Within DFT-HSE06, BaSr2CaSe4 in P2/m (-3% uniaxial strain along [100], other dimensions held) (remark: without LO-TO splitting) is found to have a highest-frequency Γ mode without LO–TO splitting of 192 cm⁻¹.
tetragonal BaSr₄S₅ in I4/mmm was studied in DFT-HSE06, where its calculated VBM–CBM gap equals 3.31 eV.
Ti3MoSi2 in Fmm2 (+1% uniaxial strain along [010]) was studied in DFT-r2SCAN, where its average DOS within approximately ±0.2 eV of the Fermi level equals 0.737 states/eV per atom, its strain-induced change in total energy equals 1.435 meV atom⁻¹ and its applied uniaxial stress (σ > 0 for tension) equals 2.883 GPa.
Within r2SCAN+rVV10, rhombohedral Sc₂SnTe₄ in R3̄m (remark: without LO-TO splitting) is found to have a highest-frequency Γ mode without LO–TO splitting of 242 cm⁻¹.
tetragonal Hg₂SiS₄ in I4̄ was studied in PBEsol+D3(BJ), where its reciprocal of the direction-averaged inverse hole effective mass equals 0.941 m0.
tetragonal W₃Si₄ in I4/mmm (sheared by +3.38% between the [110] and [001] axes) was studied in optB88-vdW, where its calculated VBM–CBM gap equals 0.00 eV.
monoclinic MgSbO₂F in P2₁/m was studied in r2SCAN+rVV10, where its lowest zone-centre optic mode frequency (negative when imaginary) equals 88.29 cm⁻¹.
Within DFT-HSE06, TiRhAs in F-43m is found to have a calculated VBM–CBM gap of 1.66 eV.
orthorhombic NiRuMo₂ in Cmmm was studied in DFT-HSE06, where its average DOS within approximately ±0.2 eV of the Fermi level equals 0.476 states/eV per atom and its Fermi velocity averaged over the Fermi surface equals 6.125 10⁵ m/s.
In2Ga2AlN5 in R3m was studied in HSE12, where its calculated VBM–CBM gap equals 1.97 eV.
orthorhombic Mo₄W₃Ta in Pmmm (biaxial ε_∥ = -1.5%, (100) plane) was studied in PET-OMat-S (machine-learned potential), where its strain-induced change in total energy equals 11.61 meV atom⁻¹ and its mean biaxial stress (tension positive) equals -7.839 GPa.
Within AM05, tetragonal Al₅MoSc₂ in I4mm is found to have a calculated VBM–CBM gap of 0.00 eV.
monoclinic In₃Zn₂AlPt₃Ba₃ in Cm was studied in DFT-r2SCAN, where its formation energy equals -0.69 eV atom⁻¹.
B4PAsSb2 in Amm2 (-0.75% biaxial strain in the (010) plane) was studied in DFT-PBEsol, where its volume equals 14.9 Å³/atom.
Within PET-OMat-S (machine-learned potential), Ga2Al4N5P in P3m1 is found to have a lowest zone-centre optic mode frequency (negative when imaginary) of 73.04 cm⁻¹.
rhombohedral Ga₃InZn₂O₈ in R3̄m was studied in r2SCAN+D3(BJ)-ATM (remark: doubtful), where its reciprocal of the direction-averaged inverse hole effective mass equals 2.745 m0.
monoclinic CaGeS₂ in Pm was studied in DFT-PBEsol, where its Hill-averaged shear modulus G_H equals 26.56 GPa, its Young's modulus (Voigt–Reuss–Hill average) equals 67.86 GPa, its Hill-averaged Poisson ratio equals 0.277, its longitudinal wave velocity of the polycrystalline aggregate equals 5.020 km s⁻¹ and its v_t (polycrystal) equals 2.787 km s⁻¹.
trigonal Sn₂SiGe₃ in P3m1 was studied in DFT-HSE06, where its formation energy equals 0.10 eV atom⁻¹.
Within MACE-MPA-0 (machine-learned potential), tetragonal PbInIr₂ in P4/mmm is found to have a formation energy of 0.27 eV atom⁻¹.
Within DFT-HSE06, tetragonal ZnAg₂O₄ in I4₁/a is found to have a calculated smallest direct gap of 2.246 eV.
Within DFT-PBEsol, YSc2GaN4 in Cmmm is found to have a v_t (polycrystal) of 4.551 km s⁻¹ and a θ_D from the mean sound velocity of 666.2 K.
Within DFT-r2SCAN, orthorhombic GaIn₄Sb₅ in Imm2 (biaxial ε_∥ = +2.4%, (001) plane) is found to have a length of lattice vector a of 4.695 Å, a b-axis length of 23.43 Å, a lattice parameter c of 6.298 Å, a crystal density of 5.452 g/cm3, a mean nearest-neighbor separation of 2.789 Å and a minimum first-shell coordination distance d_min of Sb of 2.686 Å.
Within DFT-r2SCAN, BaAu2GaGe in I-4m2 (-1.5% biaxial strain in the (110) plane) is found to have a length of lattice vector a of 4.640 Å, a lattice parameter c of 10.68 Å, a crystal density of 9.736 g/cm3, a mean nearest-neighbor separation of 2.805 Å, a minimum first-shell coordination distance d_min of Ge of 2.624 Å and a maximum distance from Ge to its first-shell neighbors of 2.624 Å.
Within RPA@r2SCAN, orthorhombic ZrV₂N in Cmmm is found to have a formation energy of -0.76 eV atom⁻¹.